DFT results

DFT (PBEsol) run on In4Sc5Zr (P4/mmm, #123), (110) face, thickness t = 4.6 Å finished: vacuum work function = 3.70 eV
vdW-DF3-opt1 run on AuCaGa2Pd, (100)-cut slab, approximately 8 Å thick, indexed in the ordered unit cell, with Cd on the outermost Au sites finished: vacuum work function = 4.11 eV
HSE06 hybrid DFT run on MnTa4 (I4/m, #87), (100) face, thickness t = 10.8 Å finished: vacuum work function = 3.97 eV
DFT (PBEsol) run on AlGa3Zr3, (100)-cut slab, approximately 10 Å thick, indexed in the ordered unit cell, with Cd on the outermost Al sites finished: vacuum work function = 3.91 eV
HSE06 hybrid DFT run on YRhAu2 (I4/mmm), (100) surface, 8.0 Å film finished: vacuum work function = 3.88 eV
HSE06 hybrid DFT run on inverse Heusler CoFe2Si, (110) face, thickness t = 5.9 Å (remark: doubtful) finished: vacuum work function = 4.63 eV
r2SCAN meta-GGA run on hcp Hf (P63/mmc), (0001) surface, 15.0 Å film finished: vacuum work function = 4.48 eV; vs observed: Hf (P63/mmc): work function = 3.53 eV (thermal work function, thermionic)
GAM run on Y2GeSb, (001) film, about 8 Å thick (on the ordered crystal's own axes), with Lu for the outermost Y finished: vacuum work function = 3.57 eV
HSE06 hybrid DFT run on Co3Si (Cmcm, #63), (100) face, thickness t = 9.3 Å (remark: doubtful: the cells may be in different spin or electronic states, so their differences needn't come from the stated change) finished: vacuum work function = 4.17 eV
DFT (PBEsol) run on AgMn2Pd6 (C2/m, #12), (100) face, thickness t = 8.2 Å (remark: not the ground state) finished: vacuum work function = 4.54 eV
r2SCAN meta-GGA run on GaRuSr (P4/nmm, #129), (101) face, thickness t = 3.8 Å finished: vacuum work function = 2.94 eV
r2SCAN+SOC run on Ag4In2Zn (C2/m, #12), (100) face, thickness t = 11.9 Å finished: vacuum work function = 3.96 eV
mTASK run on Mo3S2Se8W2, Ta-for-W substitution (Ta_{W}) (next to 6 Se) in a sheet, Ta doping level: 16.7% finished: vacuum work function = 5.36 eV
r2SCAN+SOC run on Ga3Mg (Pm-3m, #221), (111) face, thickness t = 9.5 Å finished: vacuum work function = 3.93 eV
r2SCAN meta-GGA run on Ba4Ca3Sr2 (C2/m, #12), (010) face, thickness t = 4.7 Å finished: vacuum work function = 2.36 eV
r2SCAN+rVV10 run on dimagnesium silicide (P4/nmm, #129), (100) face, thickness t = 4.1 Å finished: vacuum work function = 3.12 eV
r2SCAN meta-GGA run on FeZn2 (Cmcm), (001) surface, 4.2 Å film finished: vacuum work function = 4.52 eV
AM05 run on LaNiSi2 (R-3m), (11-20) surface, 5.9 Å film finished: vacuum work function = 3.32 eV
r2SCAN meta-GGA run on InPtSr (Pnma, #62), (010) face, thickness t = 6.8 Å finished: vacuum work function = 3.09 eV
DFT (PBEsol) run on Cu2HgSiS4 (I-42m), (100) surface, 10.8 Å film finished: vacuum work function = 6.04 eV
BEEF-vdW run on GeHfNi (P63mc, #186), (10-10) face, thickness t = 10.5 Å finished: vacuum work function = 5.01 eV
DFT-LDA run on AlB2-type chromium diboride, (11-20) face, thickness t = 5.9 Å finished: vacuum work function = 5.82 eV; vs observed: CrB2 (P6/mmm): work function = 3.18 eV (extrapolated to 0 K from linear high-temperature dependence)
r2SCAN+D3(BJ) run on ZnIn2Se4, Ga substituting for Zn in a sheet, 1 in 4 (remark: doubtful) finished: vacuum work function = 5.38 eV
PBEsol+SOC run on CoTi2 (I4/mmm, #139), (100) face, thickness t = 11.8 Å finished: vacuum work function = 3.85 eV